Computed values

| crystal | case | functional | remark | result |
|---|---|---|---|---|
| non-crystalline In-Ga oxide of metal composition In:Ga = 3:1 | In atom (neighbours O at 2.13, 2.15, 2.16, 2.16, 2.17 and 2.60 Å; nearest metal Ga at 2.97 Å; 4.24 Å from the defect) at an O vacancy (charge +1; the missing O was bonded to 2 In and 1 Ga; nearest metals Ga at 1.8 Å, In at 2.1 Å, In at 2.7 Å, In at 2.9 Å and In at 3.7 Å) | HSE06 on r2SCAN geometries | not checked against measurements; a learned potential made the glass; this method's Ga and In couplings were 30 to 70% too small in two measured radicals; the isotropic part lacks core polarization; this form is never the stable one in HSE06 | a_iso(¹¹⁵In) 62.7 MHz; smallest-magnitude principal value of the ¹¹⁵In hyperfine tensor 61.2 MHz; middle eigenvalue of the In-115 hyperfine matrix (ordered by magnitude) 61.3 MHz; ¹¹⁵In hyperfine interaction along the principal axis of strongest coupling 65.5 MHz |
| aqueous Si-O bond rupture in the Si(NHSiH3)(OSiH3)(OH)-OSiH3 cluster model of Si oxynitride with HF and H3O⁺ as co-reactants | with 3 extra water molecules treated explicitly, 1 mol L⁻¹ preassembled etchant, via an associative pathway | ωB97M-V/SMD//B3LYP-D4 | this method missed its lab check | relative Gibbs energy of the pre-reactive complex (25 °C, separated reactants as zero) 19.0 kJ mol⁻¹; G_rel of the Si–F bond-forming, H-transfer transition state TS1 (25 °C, zero at separated reactants) 29.5 kJ mol⁻¹; free energy ΔG of the reaction intermediate referenced to infinitely separated reactants (adduct, 25 °C) -8.7 kJ mol⁻¹; relative Gibbs energy of TS2 (Si-O cleavage and H transfer, 25 °C, separated reactants = 0) 30.7 kJ mol⁻¹; free energy of the product complex with respect to the isolated reactants at 25 °C 12.8 kJ mol⁻¹ |
| ferroelectric NbLiO3 | Mg interstitial defect, using elemental reference phases for the atomic chemical potentials | rev-vdW-DF2 with HSE06 band edges | a lower state may be missing; the guest may have taken a host atom's site; not checked against measurements | formation energy with the Fermi level at midgap -4.11 eV; equilibrium charge state for a mid-gap Fermi level 2 e |
| atomic Br adsorbed on Si-terminated Mo5Si3(110) | - | r2SCAN+rVV10//rev-vdW-DF2 | the same calculation in rev-vdW-DF2 missed its lab check on binding energies | free energy of adsorption with harmonic vibrational contributions at 200 °C and 10 Pa -2.55 eV; free energy of adsorption with harmonic vibrational contributions at 300 °C and 10 Pa -2.35 eV; free energy of adsorption with harmonic vibrational contributions at 400 °C and 10 Pa -2.14 eV |
| diamond cubic Si | Cr on a lattice site, neutral charge state, spin moment 2 μB, defect density 1×10²⁰ cm⁻³ | r2SCAN + T-matrix and Boltzmann transport | this method missed its lab check; leaves out scattering by the defect's spin or reorientation | κL (300 K, boundary MFP 20 nm) 13.0 W/(m K); κL (300 K, boundary MFP 100 nm) 24.8 W/(m K); κL (300 K, boundary MFP 1000 nm) 41.3 W/(m K) |
| SiIN(C(CH3)(NCH3))(CH3)/Si-terminated CoSi2(111) | - | rev-vdW-DF2 | - | minimum bond length from adsorbed-species nitrogen to surface silicon 1.91 Å; minimum bond length from adsorbed-species silicon to surface cobalt 2.19 Å; shortest bond from adsorbate Si to surface Si 2.31 Å; length of the longest C-N bond within the adsorbed species 1.47 Å; carbon–carbon bond length in the adsorbate 1.50 Å; nitrogen–silicon bond length in the adsorbate 1.82 Å |
| ZnO (P63mc) with Y on 2.78% of the Zn sites (1.2×10²¹ cm⁻³) | periodic array of neutral dopants, at the undoped r2SCAN lattice, no spin-orbit coupling | HSE06 on r2SCAN geometries | not checked against measurements | Fermi energy above the conduction band edge for jellium doping of the pure host to the same electron density 1.214 eV |
| the reaction CH3* → CH2* + H* on Al3Sc(111) | - | non-spin-polarized r2SCAN+rVV10//rev-vdW-DF2 in VASP | the same calculation in rev-vdW-DF2 missed its lab check; these minima needn't be the lowest | forward activation energy from the local minimum immediately preceding the transition state 1.012 eV; intrinsic reverse barrier from the local minimum adjoining the transition state on the product side 1.325 eV |
| tetragonal (P42/nmc) Hf0.5Zr0.5O2 with Ba on 6.25% of the cation sites and compensating vacancies on 3.12% of the O sites | stress-free, one quasi-random Hf15Zr15Ba2O62 cell | PBEsol | the same calculation in r2SCAN+rVV10 missed its lab check; the tetragonal cell is distorted, and is tetragonal only on average | E − E_Pca2_1 -8.4 meV per formula unit |
| gaseous GaF2I | name: difluoroiodogallium | ωB97M-V//ωB97X-D3(BJ) | not checked against measurements; probably a little low, as the bonds to iodine come out too short | vertical first electron affinity 0.65 eV; VDE of the anion 3.12 eV |
| polar orthorhombic (Pca21) ZrO2 with Ni on 3.12% of the cation sites and compensating vacancies on 1.56% of the O sites | stress-free, one quasi-random Zr31NiO63 cell | r2SCAN+rVV10 | not checked against measurements | direction-averaged optical permittivity 5.03 |
| gaseous SnHI3 | name: hydridotriiodotin | CCSD(T)//ωB97X-D3(BJ) | not checked against measurements | IE_v 9.54 eV; adiabatic ionization energy (AIE) 9.18 eV; adiabatic electron affinity (AEA) 2.22 eV |
| Cu_6/ML-MoTe2 (ML = monolayer) | lowest-energy geometry found, no chemical reaction with the support | r2SCAN+rVV10 | this method missed its lab check | Eb/n relative to isolated adatoms (positive = attractive) 0.90 eV; E_form per atom (vs. bulk metal) 1.49 eV; mean adsorption energy per atom relative to free atoms (positive = exothermic) 2.65 eV; dissociation energy into adsorbed 4-atom and 2-atom clusters 2.39 eV; dissociation energy into adsorbed 3-atom and 3-atom clusters 2.49 eV |
| H adsorption on bare β-Si3N4(10-10) | adsorbate density 0.76 nm^-2 | rev-vdW-DF2//r2SCAN+rVV10 | not checked against measurements | adsorbate binding energy Eb (more negative = stronger binding) -3.92 eV; energy of adsorption from half an isolated H2 molecule -1.49 eV |
| reaction Rh(C2H4)2Cp(g) + 2 Al(CH3)3(g) → RhAl(s) + AlCp(g) + 3/2 CH2CHCCH(g) + 2 C2H4(g) + 6 H2(g) | - | ωB97M(2) with measured sublimation enthalpies and rev-vdW-DF2's formation energy of the solid | the same calculation in ωB97M-V missed its lab check | ΔH_rxn(298 K) 5.00 eV |
| bare Ru(0001) | reaction HfCpCl3 → Hf(C5H5)Cl2* + Cl* (HfCpCl3 = trichloro(cyclopentadienyl)hafnium) at a full inhibitor layer of acetylacetone (enol) (bound by Hacac → C5H7O2* + ½ H2; 2.5 per nm²), 1.57 nm² cell, gas at 10 Pa | transition-state theory on r2SCAN+rVV10 | not checked against measurements; from a constrained structure, not a true saddle; the inhibitors move aside, over an unknown barrier; the top may be a constrained point on the way into the layer; with estimated vibrations | log10(A / s⁻¹) for the reaction from the adsorbed state at 250 °C 12.4; common logarithm of the forward reaction rate coefficient (per second, from the adsorbed state) at 250 °C 2.4 |
| Cu self-diffusion along the Σ11 (332)[1-10] symmetric tilt grain boundary in fcc Cu | - | RPBE | the same calculation in r2SCAN missed its lab check | Q = E_f + Em along [1-10] (E_f = 0 if no defect must form) 0.98 eV; Q = E_f + Em along [11-3] (E_f = 0 if no defect must form) 1.23 eV; minimum activation energy over directions, referenced to bulk diffusion -0.71 eV |
| gaseous V(NMe2)4 | - | PBE0-D3(BJ) | - | molecular dipole moment 0.01 D; HOMO energy, E_HOMO -5.72 eV; computed HOMO–LUMO gap 5.02 eV; zero-point energy (ZPE) 858.9 kJ mol⁻¹; standard molar entropy at 298 K 589 J/(mol K); harmonic frequency of the strongest IR band 2970 cm^-1 |
| amorphous In-Ga-Zn oxide (In:Ga:Zn = 4:2:3) | Zn atom (bonded to 4 O; to 5 O without the defect; 2.72 Å from the defect) at an O vacancy (charge +2; the missing O was bonded to 1 In, 1 Ga and 2 Zn; nearest metals Zn at 2.1 Å, In at 2.5 Å, Ga at 2.6 Å, Zn at 2.7 Å and Zn at 3.5 Å) | HSE06 on r2SCAN geometries | such values missed their lab check; a learned potential made the glass; includes a lasting rearrangement of the glass | electric quadrupole interaction constant C_Q(⁶⁷Zn) 32.3 MHz |
| Pca2₁ Hf0.5Zr0.5O2 with 9.38% Ti on the cation sites | relaxed lattice parameters and positions (zero stress), one Zr15Hf14Ti3O64 SQS, no configurational averaging | r2SCAN+rVV10 | not checked against measurements | BH 168 GPa; modulus of rigidity (Hill average) 105 GPa |
| an isolated pair of neutral Fe and Xe atoms | lowest electronic state found, the interaction energy over the bare nuclei's repulsion | scalar-relativistic r2SCAN | not checked against measurements | screening function of the repulsive pair potential at 0.7 Å 0.0230; screening function of the repulsive pair potential at 0.8 Å 0.0163; screening function of the repulsive pair potential at 0.9 Å 0.0116; screening function of the repulsive pair potential at 1 Å 0.00803; screening function of the repulsive pair potential at 1.1 Å 0.00568; screening function of the repulsive pair potential at 1.2 Å 0.00415 |
| TiO2 (rutile, P4₂/mnm, clean (110) surface) | etch step *OH + *OH → *O + H2O(g) (H2O forming from OH and a neighbouring OH; once the site has reacted with 2 HBr), 1.15 nm^2 surface supercell | RPBE//r2SCAN+rVV10 | not checked against measurements; sensitive to the slab's thickness; the initial surface may have a lower form | ΔEr for forming the separated products 1.03 eV; energy of reaction to the adsorbed products, desorption energy not included 0.28 eV |
| CH3NH2(ads) → CH2NH2(ads) + H(ads) on TiN(100) with mixed N/Ti termination | - | RPBE//rev-vdW-DF2 | not checked against measurements | reaction energy at infinite separation of the adsorbed species 1.16 eV |
| gaseous RhCp(CO)2 | - | PBE0-D3(BJ) | - | μ 2.77 D; HOMO eigenvalue -6.05 eV; computed HOMO-LUMO gap 4.96 eV; zero-point energy (ZPE) 266.1 kJ mol⁻¹; standard molar entropy at 298 K 406 J/(mol K) |